Calculated properties

Q: What does r2SCAN+rVV10 shifted to the HSE06 gap give for ScTeCl (space group Pmmn, no. 59)?
A: The refractive index at long wavelengths is 2.65, the electronic permittivity is 7.03, the refractive index at 589 nm is 2.99, the birefringence at long wavelengths is 0.556, the birefringence at 589 nm is 0.716 and the onset of direct absorption at 1 per μm is 1.66 eV.

Task: estimate the r2SCAN+U result for CsCr2ThO8 (space group P-1, no. 2).
Answer: electrons per atom (filled shells, Th 5f) 0.6, band centre from the valence band top (filled shells, Th 5f) -3.84 eV, electrons per atom (filled shells, O 2p) 4.7 and band centre from the valence band top (filled shells, O 2p) -4.03 eV

Q: What does r2SCAN+U give for KTlUCl6 (space group P-31c, no. 163)?
A: The hole mass (in the ab plane) is 14 m_e and the hole mass (along c) is 13 m_e.

Q: What does r2SCAN give for BaGeO3 (space group C2/c, no. 15)?
A: The gap slope with pressure is 70.2 meV/GPa, the theoretical gap slope with log volume is -4.76 eV and the hydrostatic bulk modulus is 67.7 GPa.

Q: What does r2SCAN+rVV10 give for Nb2PdSe2S4 (space group C2/m, no. 12)?
A: The permittivity at 633 nm (ε1) is 11 and the permittivity at 633 nm (ε2) is 8.1.

Q: What does r2SCAN+rVV10 give for K8SnSb4 (space group Fd-3m, no. 227)?
A: The energy above hull is 0.0 meV/atom, the cohesive energy is 2.28 eV/atom, the density is 2.86 g/cm³ and the formation energy with spin-orbit coupling is -0.586 eV/atom.

Task: estimate the r2SCAN+U result for Ca2NiCoSi4O12 (space group C2, no. 5).
Answer: bulk modulus 122 GPa

Q: What does r2SCAN give for CeMgS3 (space group P21/m, no. 11)?
A: The mean Bader basin volume (Ce) is 18.1 Å³, the mean Bader basin volume (Mg) is 5.7 Å³ and the mean Bader basin volume (S) is 27.6 Å³.